Within DFT-r2SCAN, PtSr$_2$N$_2$ (space group I4/mmm, #139) is found to have a density of 6.93 g/cm³.

Al$_2$Fe$_8$Si (40$\bar{3}$) (space group C2/m, #12) was studied in DFT-r2SCAN, where its electron work function equals 4.61 eV.

Experiment gives PdSr2O3 (Immm) a density of 6.06 g/cm³ (X-ray density, X-ray powder diffraction). Within DFT-r2SCAN, PdSr$_2$O$_3$ (space group Immm, #71) is found to have a density of 6.05 g/cm³, an energy relative to competing phases of -39 meV per atom and an atomization energy per atom of 4.98 eV/atom.

Within r²SCAN+D4, the (0001) face of pilsenite (Bi$_4$Te$_3$) is found to have a surface energy σ of 0.18 J m-2.